Simulation summary

According to ωB97M-V/C-PCM//B3LYP-D4 with no outer waters, the aqueous equilibrium [Ag(H2O)5]⁺ + C10H12N2O8⁴⁻ ⇌ [Ag(C10H12N2O8)(H2O)]³⁻ + 4 H2O (ligand, in any protonation state: ethylenediaminetetraacetate) (remark: the same calculation in ωB97M-V/SMD missed its lab check; a structure keeps a stray imaginary mode) has a log stability constant (log₁₀ K) at 25 °C of 26.8.